Computed values

Formula	Theory	Remark	Result
orthorhombic Ti3B4 (001)/cubic ScAuSn (110)	r²SCAN+rVV10	-	shortest distance across the interface 2.62 angstrom; potential step due to the interface dipole -0.44 eV
yellow TlI (111) covered by TiSi2 (001) (Cmcm)	r²SCAN+rVV10 with HSE06 band edges	this method failed a lab check: a barrier's change between two metals on one substrate	p-type Schottky barrier 1.38 eV
LaCu2 on 3C-SiC (100)	r²SCAN with HSE06 band edges	this method failed its lab check	n-type Schottky barrier 0.83 eV; p-type Schottky barrier 1.39 eV
TiSi2 on Si (111), with B segregation	DFT (r2SCAN)	-	interfacial energy 1.34 J/m^2